MnFeNi5Ga in Amm2
functional: LDA
remark: doubtful: it includes the strain energy of another functional's geometry
ΔE_mix vs. P6̄m2 MnFe₆Ga and P6̄m2 MnNi₆Ga: 38.90 meV atom⁻¹